{"compound": "hexagonal Ti3IrRhIn3", "space_group": "P-6, #174", "system": "neutral Rh antisite on the In site (Rh_In), 24-atom cell, from the pure elements", "method": "TM", "remark": "doubtful: it includes the strain energy of another functional's geometry", "formation energy [eV]": -0.06}
{"compound": "orthorhombic KCuS", "space_group": "Pnma, #62", "system": "Pb substituting for Cu (Pb_Cu), 1 in 8", "method": "r2SCAN+rVV10", "remark": "doubtful: it includes the strain energy of another functional's geometry", "substitution energy [eV]": 0.98}
{"compound": "hexagonal TiNi2", "space_group": "P6_3/mmc, #194", "system": "(10-10)-oriented surface, 8.1 Å film", "method": "GGA-PBEsol", "work function [eV]": 4.24}
{"compound": "triclinic ZrV9Mo2Si4", "space_group": "P1, #1", "system": "far pair", "method": "HSE12", "density of states within about 0.4 eV of the Fermi level [states/eV per atom]": 0.622}
{"compound": "Ba6PtAu2Zn", "space_group": "R3", "system": "neutral Zn-on-Au antisite (next to 1 Zn), 30-atom cell", "method": "HSE", "density of states within about 0.4 eV of the Fermi level [states/eV per atom]": 0.704}
{"compound": "rhombohedral WPt5", "space_group": "R32, #155", "method": "r²SCAN", "density of states within about 0.4 eV of the Fermi level [states/eV per atom]": 0.820}
{"compound": "triclinic RbCN4HO", "space_group": "P-1, #2", "method": "GGA-PBEsol", "lattice constant a [Å]": 4.847, "lattice constant b [Å]": 7.087, "lattice constant c [Å]": 7.675}
{"compound": "tetragonal Mg2Pd", "space_group": "I4/mcm, #140", "method": "mBEEF", "remark": "doubtful: it includes the strain energy of another functional's geometry", "formation energy [eV per atom]": -0.64}